Formula	Symmetry	Case	Method	Remark	Result
Ag2 Co1 Cu1 (010)	C2/m	6.7 Å thin film	DFT-PBEsol	-	average DOS within approximately ±0.2 eV of the Fermi level 0.831 states/eV per atom; spin polarization near the Fermi level -67.93 %; largest local spin magnetic moment μ$_{spin}$ 1.751 Bohr magnetons
Ir1 Pt1 Si2	Pmn2$_1$	-	DFT-PBE	doubtful: it includes the strain energy of another functional's geometry	formation enthalpy -0.70 eV/atom
Mg1 O3 Ti1	C2/m	neutral V$_{O}$ defect (5-fold site), supercell size: 30 atoms, reference: pure elements	TPSS	doubtful: it includes the strain energy of another functional's geometry	E$_{form}$ 6.10 eV
Co1 Ge1 Ni1 Si1 (100)	P2$_1$	13.7 Å thin film	DFT (r2SCAN)	doubtful: it includes the strain energy of another functional's geometry	surface energy σ 1.25 J/m²